Calculations on trigonal AlNO$_4$ (P3$_1$21) (+1.5% shear, axes [0001] and [1-100]) with PBE0@PBE yield a calculated minimum direct energy gap of 8.771 eV.

With LDA, we obtain for monoclinic LuTaO$_4$ (lutetium tantalate) (P2/c) a calculated minimum direct energy gap of 4.203 eV.

With PBE, we obtain for tetragonal Sc$_2$LaS$_4$Br (P4/mmm) (+1.5% shear, axes [001] and [100]) a calculated minimum direct energy gap of 0.610 eV.

With r2SCAN, we obtain for monoclinic ordered W$_{0.5}$Mo$_{0.5}$Si$_2$ (P2) (remark: doubtful: the gap is so narrow that the bands may be crossed or inverted) a calculated minimum direct energy gap of 0.663 eV.